Calculated properties

Sc35BaAs25S10 [Pmm2, no. 25]; r2SCAN; surface energy for the energetically favored orientation and termination 0.70 J m-2
rock-salt holmium monotelluride; r²SCAN+rVV10; volumetric mass density 8.65 g/cc; density of states at the Fermi level 0.526 per eV per atom